Computed values

formula, symmetry, system, theory, remark, work function Φ [eV]
HfPt2Au, P4/mmm, "(110) surface, 12.2 Å film", r²SCAN+SOC, -, 4.88
Bi₄Sb₂S₂Te₇, -, "Cd at the Bi position (site 2 of 4) in a sheet, doped with 25% cadmium", rev-vdW-DF2, doubtful, 5.61
Sc4Ir2Si, R-3m, "(10-11) surface, 15.4 Å film", GGA-PBEsol, -, 3.05
VB3, C2/m, "(001) surface, 5.5 Å film", HSE06 hybrid DFT, -, 4.38
Ti4In2C, I41/amd, "(001) surface, 19.1 Å film", DFT-LDA, -, 4.19
intermetallic PtNi₂Cu₃(112̄0) surface, "P3m1, #156", 3.9 Å slab, HISS, doubtful, 4.40
YNiGe₃ (yttrium nickel germanide), "Cmmm, #65", "(1 0 0) face, 4.0 Å slab", HSE06 hybrid DFT, -, 4.46
NbFeP (niobium iron phosphide), "Pnma, #62", "(0 1 0) face, 7.1 Å slab", r2SCAN meta-GGA, doubtful, 4.34
intermetallic Sr₂Pd(1 0 0) surface, "I4/mcm, #140", 3.7 Å slab, r2SCAN meta-GGA, -, 2.40
PtAgO₂ (platinum silver oxide), "C2/m, #12", "(0 1 0) face, 7.7 Å slab", GGA-PBEsol, -, 5.29
intermetallic Ba₂Au₂Sn(1 0 0) surface, "Immm, #71", 9.5 Å slab, DFT-LDA, -, 2.58
intermetallic CaNi₂Ga₂(1 0 0) surface, "P4/nmm, #129", 4.1 Å slab, HISS, doubtful, 2.70